DFT results

Compound  Symmetry  Functional  Result
Au4InP10  R3m  r2SCAN meta-GGA  DOS at the Fermi level (SOC included) 0.28 per eV per atom
Mn2Co21B6  Fm-3m  r2SCAN meta-GGA  electron occupation of the 3d subshell per manganese atom 5.7; manganese 3d band centre (filled states only, Fermi level at zero) -2.28 eV; electron occupation of the 3d subshell per cobalt atom 7.8; cobalt 3d band centre (filled states only, Fermi level at zero) -2.58 eV; electron occupation of the 2p subshell per boron atom 2.9; boron 2p band centre (filled states only, Fermi level at zero) -4.78 eV
LaCu2GaSi  P4/nmm  r2SCAN meta-GGA  average Bader charge of La 1.53 e; average Bader charge of Cu -0.45 e; average Bader charge of Ga -0.15 e; average Bader charge of Si -0.49 e
La2GaSbO7  Imma  r2SCAN meta-GGA  electron occupation of the 4p subshell per gallium atom 0.8; centroid of the occupied Ga 4p PDOS (E_VBM = 0) -3.12 eV; electron occupation of the 5s subshell per antimony atom 0.7; centroid of the occupied Sb 5s PDOS (E_VBM = 0) -8.03 eV; electron occupation of the 5p subshell per antimony atom 1.1; centroid of the occupied Sb 5p PDOS (E_VBM = 0) -4.68 eV
NaTeO2Br  P2_1/m  r2SCAN meta-GGA  b-axis electron effective mass 0.46 m_e; electron m* at 2° relative to the c axis 2.5 m_e; electron eff. mass (2° off the (100) normal) 23 m_e
K4Na2AsP  P-6m2  r2SCAN+rVV10  electron effective mass in the ab plane 0.17 m_e; c-axis electron effective mass 0.19 m_e
CsC2O2  C2/m  r2SCAN meta-GGA  avg. Bader vol. (Cs) 35.9 Å^3; avg. Bader vol. (C) 8.5 Å^3; avg. Bader vol. (O) 18.8 Å^3
SrMn(BO3)2  R-3  r2SCAN+U  effective mass of electrons 5.90 m_e